Calculated properties

At the optPBE-vdW level, the (001) face of VCoSi (vanadium cobalt silicide) (Pnma) (13.5 Å film) shows a DOS within ~0.2 eV of E_F of 0.956 states/eV per atom. According to HISS+SOC, the (100) face of IrRhNi2 intermetallic (I-4m2) (3.6 Å film) has a DOS within ~0.2 eV of E_F of 0.482 states/eV per atom. According to PBEsol, a Cl(C) center in antifluorite Mg2C (1 in 16) (remark: doubtful) has a substitution energy E_sub of 0.85 eV. At the PBEsol level, the (100) face of YTaAl intermetallic (P4/nmm) (10.1 Å film) shows a DOS within ~0.2 eV of E_F of 1.069 states/eV per atom. According to vdW-DF-cx, a Ti(Nb) center in ordered Ta0.75Nb0.25W (Pmmm) (1 in 4) has a DOS within ~0.4 eV of E_F of 0.796 states/eV per atom. At the HSE06+D3 level, a freestanding sheet of Hf2SnSe6 (hafnium tin selenide) (P-31m) (2 layers) shows an IP of 6.36 eV. At the PBEsol level, a W(V) center in Ta2VMoC2 (tantalum vanadium molybdenum carbide) (P3m1) (1 in 4) shows a DOS within ~0.4 eV of E_F of 0.415 states/eV per atom. At the rVV10 level, VSe5 (Cmcm) (remark: without LO-TO splitting) shows a top zone-centre optical mode of 311 cm^-1. According to HSE06, an Ir(S) center in GaS (gallium sulfide) (R-3m) (1 in 14) (remark: doubtful: it includes the strain energy of another functional's geometry) has a substitution energy E_sub of 4.30 eV. According to HISS, a V(Ti)× center (site 2 of 5) in HfTi7C2N2 (Pmm2) (36-atom cell) has a DOS within ~0.4 eV of E_F of 0.404 states/eV per atom. At the PBEsol+D3(BJ) level, the (101) surface of alpha-CuAlBr4 (P-42c) (10.0 Å film) shows an E_vac − E_CBM of 2.87 eV. At the r2SCAN+SOC level, a V(Al)× center (site 1 of 2) in Mo12IrNiAl2 intermetallic (Pmm2) (32-atom cell) (remark: doubtful: the average over energy may be far from the value at the Fermi level itself, and can even change the other way) shows a DOS within ~0.4 eV of E_F of 0.828 states/eV per atom. According to r2SCAN, a Li(Al) center (next to 1 C and 3 N) in Al8C3N4 (R-3m) (1 in 24) has a lattice parameter a of 3.208 Å, a cell parameter along the c axis of 55.82 Å, an average distance from the dopant site to its 4 nearest neighbors of 2.101 Å and a relative change in mean atomic volume of 0.432 %. At the LDA level, Ca2AgSi3 (calcium silver silicide) (Fmmm) shows a DOS within ~0.4 eV of E_F of 0.241 states/eV per atom. According to HSE06, a (110)-oriented slab of Mn2FeGe (manganese iron germanide) (about 8 Å thick) has a magnetic moment per atom of 2.48 μ_B/atom. According to PBEsol+SOC, Ta substituting for Zr in ZrGeO4 (C2/c) (1 in 4) has a total magnetic moment per cell of 0.988 μ_B, a max. atomic spin moment m_s of 0.650 μ_B and a magnitude of the largest atomic orbital magnetic moment of 0.193 μ_B. According to HSE06, CdRhF6 (cadmium rhodium fluoride) (R-3) (remark: doubtful) has a theoretical largest gap near E_F of 2.202 eV. According to optB88-vdW, Rb3NbSeSTe2 (Cm) has an electron effective mass m* of 1.03 mₑ. According to PET-OMat-S (machine-learned potential), a B(i)× center in CaYIr4 intermetallic (F-43m) (24-atom cell, from the pure elements) has a formation energy E_f of 1.44 eV. At the HSE06 level, an Y(Bi) center (site 1 of 2) in rhombohedral BaBiO3 (1 in 6) shows a substitution energy E_sub of -6.91 eV. According to r2SCAN, a Sn(i)× center in PtNi2Sn4 intermetallic (R-3m) (28-atom cell) has a DOS within ~0.4 eV of E_F of 0.341 states/eV per atom. According to r2SCAN, the (100) face of Mo3Al8 intermetallic (C2/m) (9.0 Å film) has a WF of 4.10 eV. At the N12 level, Bi substituting for Se in LaAgSeTe (R-3m) (1 in 8) (remark: doubtful: the moment doesn't fit the electron count, so bands are partly filled on this k-mesh) shows a total magnetic moment per cell of 0.768 μ_B and a max. atomic spin moment m_s of 0.146 μ_B. According to MN15-L, Ca5P3H (P63/mcm) has a theoretical largest gap near E_F of 1.171 eV and a theoretical E_gap (HOMO-LUMO) of 1.171 eV.